DFT results

Crystal  Space group  Case  Method  Theoretical bandgap [eV]  experiment
tetragonal Li<sub>2</sub>BaSnO<sub>4</sub>  I-42m  -  RS-DDH  5.39  -
monoclinic Mg<sub>2</sub>Sn<sub>2</sub>P<sub>3</sub>As  C2  (001) biaxial strain, ε = +1.5%  PBEsol+D3(BJ)  1.09  -
AuCrS2  R-3m  -  PBEsol  0.44  -
rhombohedral RbTlSe  R3m  -  MGGAC  2.01  -
alpha-cristobalite germanium oxide  P4<sub>1</sub>2<sub>1</sub>2  [100] axis strained uniaxially by +1.5%  HSE06  5.53  unstrained GeO2 (amorphous): optical gap = 5.63 eV
monoclinic Li<sub>2</sub>Al<sub>2</sub>Te<sub>3</sub>Se  C2  -  HSE06  3.16  -
orthorhombic Sm<sub>2</sub>ZnAl  Cmmm  -  r2SCAN  0.00  -
monoclinic magnesium metaphosphate (MgP<sub>2</sub>O<sub>6</sub>)  C2/m  -  HSE06  7.17  -
RbScSe2  R-3m  -  PBEsol  1.27  -
tetragonal silicon(IV) selenide (SiSe<sub>2</sub>)  I-42d  (001) biaxial strain, ε = +3.6%  HSE06  3.50  unstrained SiSe2 (phase not stated): band gap = 2.4 eV
tetragonal MnRe<sub>3</sub>Ga<sub>4</sub>Si<sub>4</sub>  I4mm  -  revPBE0  1.75  -
rhombohedral Si<sub>3</sub>C  R3m  -  r2SCAN  0.00  -